Calculated properties

Task: estimate the DFT-r2SCAN result for FePd₃ (R3̄m, no. 166).
Answer: number of 3d electrons per iron atom in filled states 6.5, band center ε_3d − E_F of occupied Fe states -3.47 eV, number of 4d electrons per palladium atom in filled states 9.3 and band center ε_4d − E_F of occupied Pd states -2.79 eV

Task: estimate the DFT-r2SCAN result for As₂Cu₄Eu (R3̄m, no. 166).
Answer: number of 5d electrons per europium atom in filled states 1.9, number of 4f electrons per europium atom in filled states 6.8, band center ε_4f − E_F of occupied Eu states -0.35 eV, number of 3d electrons per copper atom in filled states 9.8, band center ε_3d − E_F of occupied Cu states -3.21 eV and number of 4s electrons per arsenic atom in filled states 1.5

Q: What does r2SCAN+rVV10 give for Ba₂Bi₄In₂Sr (C2/m, no. 12)?
A: The number of 5p electrons per barium atom in filled states is 6.0, the band center ε_5p − E_F of occupied Ba states is -14.58 eV, the number of 5s electrons per indium atom in filled states is 1.3, the band center ε_5s − E_F of occupied In states is -5.61 eV, the number of 5p electrons per indium atom in filled states is 1.9 and the number of 6s electrons per bismuth atom in filled states is 1.8.

Q: What does DFT-r2SCAN give for Dy₉O₅Sb₅ (P4/n, no. 85)?
A: The number of 2p electrons per oxygen atom in filled states is 4.9 and the band center ε_2p − E_F of occupied O states is -6.11 eV.

Task: estimate the DFT-r2SCAN result for AgZn₅Zr₆ (Immm, no. 71).
Answer: number of 4d electrons per zirconium atom in filled states 3.5, band center ε_4d − E_F of occupied Zr states -1.56 eV, number of 4d electrons per silver atom in filled states 9.7, band center ε_4d − E_F of occupied Ag states -5.23 eV, number of 3d electrons per zinc atom in filled states 9.9 and band center ε_3d − E_F of occupied Zn states -7.17 eV

Task: estimate the r2SCAN+rVV10 result for Ba3Ca2Bi4 (C2/m).
Answer: number of 5p electrons per barium atom in filled states 6.0, band center ε_5p − E_F of occupied Ba states -13.60 eV, number of 6s electrons per bismuth atom in filled states 1.8, band center ε_6s − E_F of occupied Bi states -9.73 eV, number of 6p electrons per bismuth atom in filled states 4.6 and band center ε_6p − E_F of occupied Bi states -1.15 eV

Task: estimate the DFT-r2SCAN result for LiAcOS (P4/nmm).
Answer: number of 6d electrons per actinium atom in filled states 1.3, occupied Ac 6d band center relative to the valence band maximum -2.10 eV, number of 5f electrons per actinium atom in filled states 0.5, occupied Ac 5f band center relative to the valence band maximum -1.55 eV, number of 2p electrons per oxygen atom in filled states 4.6 and occupied O 2p band center relative to the valence band maximum -1.69 eV

Q: What does r2SCAN+U give for F₆NpZn (Fm3̄m, no. 225)?
A: The number of 2p electrons per fluorine atom in filled states is 5.5 and the occupied F 2p band center relative to the valence band maximum is -3.65 eV.

Task: estimate the DFT-r2SCAN result for LaRhAgSn2 (P4/nmm).
Answer: number of 5d electrons per lanthanum atom in filled states 2.1, band center ε_5d − E_F of occupied La states -2.07 eV, number of 4f electrons per lanthanum atom in filled states 0.2, band center ε_4f − E_F of occupied La states -1.45 eV, number of 4d electrons per rhodium atom in filled states 8.5 and band center ε_4d − E_F of occupied Rh states -2.38 eV

Q: What does DFT-r2SCAN give for AgGaSn (P4/nmm, no. 129)?
A: The number of 5s electrons per tin atom in filled states is 1.7, the band center ε_5s − E_F of occupied Sn states is -6.70 eV, the number of 5p electrons per tin atom in filled states is 2.5 and the band center ε_5p − E_F of occupied Sn states is -3.05 eV.

Q: What does DFT-r2SCAN give for BiF₅Hg (C2/c, no. 15)?
A: The number of 2p electrons per fluorine atom in filled states is 5.7 and the occupied F 2p band center relative to the valence band maximum is -2.46 eV.

Task: estimate the DFT-r2SCAN result for Ag₂Ir₂La₅ (Cmce, no. 64).
Answer: number of 5d electrons per lanthanum atom in filled states 2.2, band center ε_5d − E_F of occupied La states -2.08 eV, number of 4f electrons per lanthanum atom in filled states 0.2, band center ε_4f − E_F of occupied La states -1.96 eV, number of 5d electrons per iridium atom in filled states 8.0 and band center ε_5d − E_F of occupied Ir states -2.66 eV

Task: estimate the r2SCAN+rVV10 result for C₁₄H₅AsO₅S₂W (P1̄, no. 2).
Answer: number of 5d electrons per tungsten atom in filled states 5.2, occupied W 5d band center relative to the valence band maximum -3.08 eV, number of 1s electrons per hydrogen atom in filled states 0.7, occupied H 1s band center relative to the valence band maximum -6.99 eV, number of 2p electrons per carbon atom in filled states 2.6 and occupied C 2p band center relative to the valence band maximum -5.71 eV

Q: What does DFT-r2SCAN give for CrMnNi₂ (I4̄m2, no. 119)?
A: The number of 3d electrons per chromium atom in filled states is 5.1, the band center ε_3d − E_F of occupied Cr states is -2.31 eV, the number of 3d electrons per manganese atom in filled states is 5.7, the band center ε_3d − E_F of occupied Mn states is -2.76 eV, the number of 3d electrons per nickel atom in filled states is 8.8 and the band center ε_3d − E_F of occupied Ni states is -2.12 eV.

Task: estimate the DFT-r2SCAN result for Ga₂Sc₅ (Ibam, no. 72).
Answer: number of 3d electrons per scandium atom in filled states 1.8, band center ε_3d − E_F of occupied Sc states -1.16 eV, number of 4s electrons per gallium atom in filled states 1.3, band center ε_4s − E_F of occupied Ga states -6.48 eV, number of 4p electrons per gallium atom in filled states 2.9 and band center ε_4p − E_F of occupied Ga states -1.88 eV

Q: What does r2SCAN+rVV10 give for Ba₃Bi₂F (Cmcm, no. 63)?
A: The number of 2p electrons per fluorine atom in filled states is 5.7 and the band center ε_2p − E_F of occupied F states is -6.39 eV.

Task: estimate the DFT-r2SCAN result for SrYMg6 (Amm2).
Answer: number of 4d electrons per yttrium atom in filled states 2.8 and band center ε_4d − E_F of occupied Y states -1.06 eV

Q: What does DFT-r2SCAN give for KO₆OsTe (P312, no. 149)?
A: The number of 3p electrons per potassium atom in filled states is 6.0, the occupied K 3p band center relative to the valence band maximum is -11.77 eV, the number of 5d electrons per osmium atom in filled states is 5.2, the occupied Os 5d band center relative to the valence band maximum is -4.27 eV, the number of 5s electrons per tellurium atom in filled states is 0.8 and the occupied Te 5s band center relative to the valence band maximum is -10.29 eV.

Task: estimate the DFT-r2SCAN result for Ce₂IrRh (P2₁/m, no. 11).
Answer: number of 5d electrons per iridium atom in filled states 7.9 and band center ε_5d − E_F of occupied Ir states -2.93 eV

Task: estimate the DFT-r2SCAN result for AlPtRuSc (F4̄3m, no. 216).
Answer: number of 3p electrons per aluminum atom in filled states 2.2 and band center ε_3p − E_F of occupied Al states -3.92 eV

Task: estimate the DFT-r2SCAN result for Ir₂La₃Mg₃Pt (P6̄2m, no. 189).
Answer: number of 5d electrons per lanthanum atom in filled states 2.4, band center ε_5d − E_F of occupied La states -2.48 eV, number of 4f electrons per lanthanum atom in filled states 0.2, band center ε_4f − E_F of occupied La states -1.94 eV, number of 5d electrons per iridium atom in filled states 8.2 and band center ε_5d − E_F of occupied Ir states -2.37 eV

Task: estimate the DFT-r2SCAN result for Eu₂N₃Si (Cmce, no. 64).
Answer: number of 5d electrons per europium atom in filled states 1.2, band center ε_5d − E_F of occupied Eu states -3.09 eV, number of 4f electrons per europium atom in filled states 6.6, band center ε_4f − E_F of occupied Eu states -0.50 eV, number of 3p electrons per silicon atom in filled states 1.1 and band center ε_3p − E_F of occupied Si states -5.21 eV

Q: What does DFT-r2SCAN give for BiLiO₈W₂ (P2/c, no. 13)?
A: The number of 6s electrons per bismuth atom in filled states is 1.8, the occupied Bi 6s band center relative to the valence band maximum is -8.41 eV, the number of 6p electrons per bismuth atom in filled states is 1.1, the occupied Bi 6p band center relative to the valence band maximum is -4.94 eV, the number of 5d electrons per tungsten atom in filled states is 3.1 and the occupied W 5d band center relative to the valence band maximum is -5.04 eV.

Q: What does r2SCAN+rVV10 give for CeIIr (P3̄m1, no. 164)?
A: The number of 5p electrons per iodine atom in filled states is 5.2 and the band center ε_5p − E_F of occupied I states is -3.54 eV.

Q: What does DFT-r2SCAN give for Pd3Ag2Au3 (Immm)?
A: The number of 4d electrons per palladium atom in filled states is 9.5, the band center ε_4d − E_F of occupied Pd states is -2.00 eV, the number of 4d electrons per silver atom in filled states is 9.9, the band center ε_4d − E_F of occupied Ag states is -4.38 eV, the number of 5d electrons per gold atom in filled states is 9.7 and the band center ε_5d − E_F of occupied Au states is -3.97 eV.

Q: What does r2SCAN+rVV10 give for C₂₆H₂₆Cl₄P₂W (P1̄, no. 2)?
A: The number of 5d electrons per tungsten atom in filled states is 4.5, the number of 2p electrons per carbon atom in filled states is 3.1, the number of 3p electrons per phosphorus atom in filled states is 2.9, the number of 1s electrons per hydrogen atom in filled states is 0.7, the occupied H 1s band center relative to the valence band maximum is -6.17 eV and the number of 3p electrons per chlorine atom in filled states is 5.4.

Q: What does DFT-r2SCAN give for ReSc₃Te₂Y₃ (P6̄2m, no. 189)?
A: The number of 4d electrons per yttrium atom in filled states is 2.3, the band center ε_4d − E_F of occupied Y states is -2.21 eV, the number of 3d electrons per scandium atom in filled states is 1.9, the band center ε_3d − E_F of occupied Sc states is -1.68 eV, the number of 5d electrons per rhenium atom in filled states is 6.2 and the band center ε_5d − E_F of occupied Re states is -2.11 eV.

Task: estimate the DFT-r2SCAN result for ordered MgSe₀.₂S₀.₈ (I4/mmm, no. 139).
Answer: number of 4p electrons per selenium atom in filled states 5.5, occupied Se 4p band center relative to the valence band maximum -1.98 eV, number of 3p electrons per sulfur atom in filled states 5.5 and occupied S 3p band center relative to the valence band maximum -2.11 eV

Q: What does DFT-r2SCAN give for GaLa₃Pd₃ (C2/m, no. 12)?
A: The number of 4s electrons per gallium atom in filled states is 1.2, the band center ε_4s − E_F of occupied Ga states is -6.40 eV, the number of 4p electrons per gallium atom in filled states is 2.0 and the band center ε_4p − E_F of occupied Ga states is -2.45 eV.

Q: What does DFT-r2SCAN give for Ag₂Ba₆N (P2₁/c, no. 14)?
A: The number of 5p electrons per barium atom in filled states is 6.0, the band center ε_5p − E_F of occupied Ba states is -14.34 eV, the number of 4d electrons per silver atom in filled states is 9.9, the band center ε_4d − E_F of occupied Ag states is -4.80 eV, the number of 2p electrons per nitrogen atom in filled states is 4.8 and the band center ε_2p − E_F of occupied N states is -2.11 eV.

Q: What does DFT-r2SCAN give for Y2Ir3AuSi4 (P-4m2)?
A: The number of 4d electrons per yttrium atom in filled states is 2.1, the band center ε_4d − E_F of occupied Y states is -2.88 eV, the number of 5d electrons per iridium atom in filled states is 8.2, the band center ε_5d − E_F of occupied Ir states is -3.40 eV, the number of 5d electrons per gold atom in filled states is 9.5 and the band center ε_5d − E_F of occupied Au states is -6.12 eV.

Task: estimate the r2SCAN+U result for orthorhombic perovskite FeO₃Ti.
Answer: number of 3d electrons per iron atom in filled states 6.2, occupied Fe 3d band center relative to the valence band maximum -3.48 eV, number of 3d electrons per titanium atom in filled states 1.9, occupied Ti 3d band center relative to the valence band maximum -4.76 eV, number of 2p electrons per oxygen atom in filled states 5.0 and occupied O 2p band center relative to the valence band maximum -3.98 eV